DFT results

According to r2SCAN+U, NaCrF₆ in Pnma has a mean vibrational wavenumber of the Na sublattice of 174 cm-1, a mean vibrational wavenumber of the Cr sublattice of 402 cm-1 and a mean vibrational wavenumber of the F sublattice of 308 cm-1.